Calculated properties

1. Rh4IrPd intermetallic (P4/mmm, No. 123): DFT-r2SCAN reflectance (450 nm) 78 %, reflectance (550 nm) 80 %, reflectance (633 nm) 82 %, reflectance (650 nm) 82 %